## amorphous HfO2 with 6.7×10¹⁴ OH/cm², reaction [C6H5N]H* + ZrCp(NMe2)3 → [C6H5N]Zr(C5H5)(NMe2)2* + HNMe2 (ZrCp(NMe2)3 = (cyclopentadienyl)tris(dimethylamido)zirconium) at a full inhibitor layer of aniline (bound by aniline + OH* → C6H6N* + H2O; 4.2 per nm²), 1.19 nm² slab cell, gas phase at 10 Pa
transition-state theory on HSE06-D3(BJ)//r2SCAN+rVV10 results
remark: not checked against measurements; from a constrained structure, not a true saddle; one patch of a glass that a learned potential made; the final products' energy is unknown; with estimated vibrations
log10 of the site-normalised net rate (s⁻¹) at 150 °C, parallel reactions not considered: -40.8
log10 of the site-normalised net rate (s⁻¹) at 250 °C, parallel reactions not considered: -34.0
log10 of the site-normalised net rate (s⁻¹) at 350 °C, parallel reactions not considered: -29.4

## amorphous SiO2 with 4.1×10¹⁴ OH/cm², reaction O-H* + Cu(dmap)2 → O-Cu(dmap)* + Hdmap (Cu(dmap)2 = bis(1-dimethylamino-2-propoxo)copper), 1.45 nm² slab cell, gas phase at 10 Pa
transition-state theory on HSE06-D3(BJ)//r2SCAN+rVV10 results
remark: r2SCAN+rVV10 missed its lab check on sticking probabilities; no saddle was found; one patch of a glass that a learned potential made; the slab has a lower form
log10 of the site-normalised net rate (s⁻¹) at 150 °C, parallel reactions not considered: 4.1
log10 of the site-normalised net rate (s⁻¹) at 250 °C, parallel reactions not considered: 4.1
log10 of the site-normalised net rate (s⁻¹) at 350 °C, parallel reactions not considered: 4.1
log10 of the site-normalised net rate (s⁻¹) at 450 °C, parallel reactions not considered: 4.1

## bare TiN(100), reaction Mo(CO)6 → Mo(CO)5* + CO* at a full inhibitor layer of butyltrihydroxysilane (bound by Si(nBu)(OH)3 → SiC4H11O3* + ½ H2; 5.6 per nm²), less one molecule per cell,, 1.78 nm² cell, gas at 10 Pa
transition-state theory on rev-vdW-DF2//r2SCAN+rVV10 results
remark: not checked against measurements; a surface atom is drawn up, over an unknown barrier; from a constrained structure, not a true saddle; its electronic state is in doubt; the final products' energy is unknown; with estimated vibrations
log10 of the site-normalised net rate (s⁻¹) at 150 °C, parallel reactions not considered: -74.9
log10 of the site-normalised net rate (s⁻¹) at 250 °C, parallel reactions not considered: -61.0
log10 of the site-normalised net rate (s⁻¹) at 350 °C, parallel reactions not considered: -51.5